According to HSE06 hybrid DFT, Li-site Mg in Li<sub>2</sub>Na<sub>2</sub>O<sub>4</sub>Ru (space group C2/m) (1 out of 6) (remark: not the ground state) has a theoretical occupied-unoccupied gap of 0.511 eV, a net magnetic moment of the simulation cell (spin only) of 5 μB and a largest local magnetic moment (spin contribution) of 1.257 μB.

According to HSE06 hybrid DFT, Lu substituting for Pd in PdSe2 (space group Pa-3) (1 in 8) has a theoretical occupied-unoccupied gap of 0.000 eV.

At the DFT-LDA level, CuRhSe<sub>4</sub>Sn (space group Imma) shows a theoretical occupied-unoccupied gap of 0.165 eV.

According to vdW-DF-cx, Rh substituting for Te in InSiTe3 (space group P-31m) (1 in 18) has a theoretical occupied-unoccupied gap of 0.000 eV.

At the r2SCAN+rVV10 level, Sn-site Ta in stannite-type Cu<sub>2</sub>HgSe<sub>4</sub>Sn (1 out of 4) shows a theoretical occupied-unoccupied gap of 0.000 eV.

At the DD-RSH-CAM level, Fe-site Co in FeLiNbSn (space group F-43m) (1 out of 8) (remark: doubtful: the moment doesn't fit the electron count, so bands are partly filled on this k-mesh) shows a theoretical occupied-unoccupied gap of 0.000 eV, a net magnetic moment of the simulation cell (spin only) of 5.501 μB and a largest local magnetic moment (spin contribution) of 3.230 μB.

At the r2SCAN+D3(BJ)-ATM level, Ga-site Cd (site 1 of 4) in As<sub>4</sub>Ga<sub>4</sub>InN (space group R3m) (1 out of 16) shows a theoretical occupied-unoccupied gap of 0.000 eV.

At the GGA-PBEsol level, CaPb<sub>7</sub>Se<sub>8</sub> (space group P4/mmm) (dopants far apart) shows a theoretical occupied-unoccupied gap of 0.200 eV and a theoretical widest gap in the density of states around E<sub>F</sub> of 0.357 eV.

According to GGA-PBEsol, Ga-site In (site 8 of 8) in ordered GaAs<sub>0.5</sub>Sb<sub>0.5</sub> (space group P1) (1 out of 16) has a theoretical occupied-unoccupied gap of 0.000 eV.

At the r2SCAN+D3(BJ)-ATM level, Zn-site Ag (site 2 of 2) in Mg<sub>4</sub>O<sub>7</sub>Zn<sub>3</sub> (space group I4/mmm) (x_Ag = 16.7%) shows a theoretical occupied-unoccupied gap of 0.000 eV.

At the HSE06+D3(BJ) level, Bi-site Ge (6-fold site) in laitakarite (Bi<sub>4</sub>Se<sub>3</sub>) (1 out of 16) shows a theoretical occupied-unoccupied gap of 0.000 eV.

At the HSE06 hybrid DFT level, Hf-site Ru in CdI2-type hafnium diselenide (x_Ru = 25%) (remark: doubtful: the k-mesh, or the interpolation on it, may be too coarse) shows a theoretical occupied-unoccupied gap of 0.071 eV.

According to HSE06 hybrid DFT, a neutral Pb-on-Te antisite in CdPb<sub>3</sub>Se<sub>3</sub>Te (space group R3m) (calculated in a cell of 32 atoms) has a theoretical occupied-unoccupied gap of 0.145 eV, a net magnetic moment of the simulation cell (spin only) of 2 μB and a largest local magnetic moment (spin contribution) of 0.409 μB.

According to PBE0, Al<sub>2</sub>FeLa<sub>3</sub>O<sub>9</sub> (space group P-3m1) has a theoretical occupied-unoccupied gap of 4.376 eV and a largest local magnetic moment (spin contribution) of 4.128 μB.

At the DFT-LDA level, a neutral Ga monovacancy (site 1 of 3) in Al<sub>2</sub>Ga<sub>3</sub>In<sub>2</sub>Sb<sub>7</sub> (space group Imm2) (calculated in a cell of 28 atoms) shows a theoretical occupied-unoccupied gap of 0.000 eV.

At the HSE06 hybrid DFT level, Li-site Co in LiNaO<sub>2</sub>Zn (space group C2/m) (1 out of 6) shows a theoretical occupied-unoccupied gap of 0.745 eV, a net magnetic moment of the simulation cell (spin only) of 2 μB and a largest local magnetic moment (spin contribution) of 2.230 μB.